Simulation summary

dehydrated amorphous SiO2 with strained, exposed Si sites and 1.4 free OH/nm², C atom (in C2H4; bonded to 2 H and C, and to Si of the surface) of reacted C2H4 (inserted into a surface Si-O bond), coverage 0.69 per nm²; PBEsol ΔSCF on r2SCAN+rVV10 geometries (remark: not checked against measurements; one small patch, and a learned potential made the glass; the surface is metastable, as it has a lower form; other products may be lower); core-level C 1s binding-energy shift (relative to C bonded to 2 H and C in gaseous C2H4): -0.45 eV